1. double perovskite LiBa2ReO6 in Fm-3m, spin-unpolarized: r2SCAN meta-GGA density 6.99 g cm⁻³, cohesive energy per atom 5.62 eV per atom
2. Ca3Cu3Ge4 in Cmcm: r2SCAN meta-GGA density 5.00 g cm⁻³, E_compound − E_competing phases 7 meV/atom, cohesive energy per atom 3.85 eV per atom, electronic DOS g(E_F) 0.37 per eV per atom
3. Mn2IrPt2Al2 in I4/mmm: r2SCAN meta-GGA density 12.27 g cm⁻³, cohesive energy per atom 5.40 eV per atom, electronic DOS g(E_F) 0.283 per eV per atom
4. Ru8B7P in Pmm2: r2SCAN meta-GGA density 9.06 g cm⁻³, cohesive energy per atom 6.43 eV per atom, electronic DOS g(E_F) 0.301 per eV per atom
5. Cs4CdNi3F12 in R-3m: DFT (PBE) density 4.96 g cm⁻³, E_compound − E_competing phases 3 meV/atom, cohesive energy per atom 3.83 eV per atom
6. La5NiGa4 in P-1: r2SCAN meta-GGA density 6.35 g cm⁻³, E_compound − E_competing phases 36 meV/atom, cohesive energy per atom 4.14 eV per atom, electronic DOS g(E_F) 0.68 per eV per atom
7. VWCl5 in Cm: r²SCAN+U density 4.00 g cm⁻³, E_compound − E_competing phases 85 meV/atom
8. Rb2NaCoO4 in I-42m: DFT (PBE) density 3.24 g cm⁻³, cohesive energy per atom 3.64 eV per atom
9. MgPdTe in F-43m: DFT (PBE) density 6.51 g cm⁻³, E_compound − E_competing phases -11 meV/atom, cohesive energy per atom 3.22 eV per atom, electronic DOS g(E_F) 0.07 per eV per atom
10. LuWO4Cl in P-1: r2SCAN meta-GGA density 6.46 g cm⁻³, E_compound − E_competing phases -18 meV/atom, cohesive energy per atom 6.37 eV per atom
11. CsKGe2I6 in Fm-3m, spin-unpolarized: r2SCAN meta-GGA density 4.32 g cm⁻³, cohesive energy per atom 2.54 eV per atom
12. LuMnRh2 in Fm-3m: r2SCAN meta-GGA density 11.13 g cm⁻³, E_compound − E_competing phases -4 meV/atom, cohesive energy per atom 5.34 eV per atom, electronic DOS g(E_F) 0.50 per eV per atom